| formula | space group | case | method | remark | workfunction [eV] | measured |
|---|---|---|---|---|---|---|
| Fe2SrAs2 (101) | I4/mmm | slab thickness = 11.1 Å | DFT-PBEsol | - | 4.33 | - |
| B1 CdO (001) | - | slab thickness = 18.8 Å | DFT-PBEsol | doubtful | 4.93 | - |
| Ti2CrN3 | Immm | (010) surface, 4.2 Å film | DFT-PBEsol | - | 3.45 | - |
| MoN | P63/mmc | (11-20) surface, 4.2 Å film | DFT-PBE | - | 3.88 | MoN (phase not stated): work function = 5.33 eV (capacitor top electrode material) |
| WTe2 | - | Bi(W) center in a sheet, -0.75% in-plane biaxial strain, 25% Bi doping | DFT-PBE | - | 4.37 | - |
| TiIn | P4/mmm | (110) surface, 4.2 Å film | DFT-PBE | - | 4.07 | - |
| YSb | - | (001) film, about 12 Å thick, with La for the outermost Y | DFT-PBE | - | 3.48 | - |
| CoMo2S4 (100) | C2/m | slab thickness = 5.6 Å | RPBE | - | 3.25 | - |
| WTa2Si6 (001) | C222 | slab thickness = 19.6 Å | DFT-r2SCAN | - | 4.01 | - |
| PtNiZn2 | - | (110) film, about 9 Å thick ({101} on the underlying tetragonal axes), with Cu for the outermost Ni | RPBE | doubtful | 4.06 | - |
| HfTe2 | P-3m1 | sheet, layer number N = 1 | DFT (LDA) | - | 4.99 | - |
| WTaTe4 | Cm | sheet, layer number N = 1 | DFT-PBEsol | - | 4.85 | - |
| monoclinic AgO (001) | - | slab thickness = 8.1 Å | DFT-PBE | - | 6.04 | - |
| orthorhombic PdGe (010) | - | slab thickness = 5.4 Å | DFT-PBE | - | 4.43 | - |
| rhombohedral Bi (10-11) | - | slab thickness = 7.4 Å | DFT-PBE | - | 4.27 | Bi (R-3m): work function = 4.23 eV (photoelectric) |
| NbTaC2 (100) | C2/m | slab thickness = 15.9 Å | DFT-PBE | - | 3.93 | - |